{"compound": "ZnZr2N", "space_group": "#63", "method": "r2SCAN", "CIE L*": 78, "a* (CIELAB colour)": 3, "yellowness (b*)": 1, "colour coordinate C* (CIELAB)": 3}
{"compound": "PdRhNi2Si2", "space_group": "#99", "method": "r2SCAN", "small-sphere absorption in water over the 400–700 nm range [μm²/μm³]": 13, "small-sphere absorption in water over the 700–1350 nm range [μm²/μm³]": 4.1}
{"compound": "Ca2Au3Ga", "space_group": "Cm", "method": "r2SCAN", "ρλ along the worst axis [×10⁻¹⁶ Ω m²]": 25.9}
{"compound": "In3SbS6", "space_group": "#11", "method": "r2SCAN+rVV10 shifted to the HSE06 gap", "n(0)": 2.92, "optical permittivity ε_opt": 8.53, "index of refraction at 589 nm": 3.32, "long-wavelength birefringence": 0.213, "birefringence at 589 nm": 0.316, "direct absorption edge (α = 1 μm⁻¹) [eV]": 2.44}